First-principles data

DFT (PBEsol) predicts that the (11-20) face of KScO2 (P63/mmc) (d_slab = 8.0 Å) has an ionization potential of 3.34 eV. HSE03 predicts that the (010) face of Pb4SnS4Se (Cm) (d_slab = 6.3 Å) has an ionization potential of 4.40 eV. HSE06 hybrid DFT gives the (110) face of Rb2NaRhF6 (Fm-3m) (d_slab = 12.0 Å) an ionization potential of 6.54 eV. HSE06 hybrid DFT predicts that the (110) surface of GaTaO4 (I41md) (11.6 Å film) has an ionization potential of 9.18 eV. DFT-LDA gives the (010) face of In3Ga2As4Sb (Cm) (d_slab = 6.4 Å) an ionization potential of 5.10 eV. DFT (PBEsol) predicts that the (11-20) face of CsErS2 (R-3m) (d_slab = 4.0 Å) (remark: doubtful: the run may have ended in a false, metastable or unconverged electronic or spin state) has an ionization potential of 4.87 eV. HSE06 hybrid DFT predicts that the (100) face of Li3ClI2 (Imm2) (d_slab = 4.3 Å) has an ionization potential of 7.58 eV. r²SCAN+D3(BJ) gives the (100) surface of BaSbO2Cl (Cmcm) (8.7 Å film) an ionization potential of 5.94 eV. DFT (PBEsol) predicts that the (11-20) face of CsPbTlBr6 (P312) (d_slab = 11.3 Å) has an ionization potential of 6.38 eV. DFT (PBEsol) predicts that a two-dimensional structure of Zr2TiS3Se3 has an ionization potential of 5.58 eV. r²SCAN+D3(BJ) predicts that the (010) face of Hg3STe2 (Cmc21) (d_slab = 7.7 Å) has an ionization potential of 5.28 eV. r2SCAN meta-GGA gives the (11-20) surface of InAl3As2Sb2 (P3m1) (4.2 Å film) an ionization potential of 5.60 eV. SG4 predicts that the (11-20) face of Pb2SnSTe2 (P-3m1) (d_slab = 4.4 Å) has an ionization potential of 4.43 eV. HSE06 hybrid DFT predicts that the (001) surface of Sc2InN3 (Cmcm) (4.5 Å film) has an ionization potential of 4.62 eV. HSE06 hybrid DFT gives the (11-20) face of MgCdZn2Te4 (R3m) (d_slab = 6.6 Å) an ionization potential of 5.85 eV. r2SCAN meta-GGA predicts that the (010) face of CsRbPb2Bi2 (Imm2) (d_slab = 7.0 Å) has an ionization potential of 3.58 eV.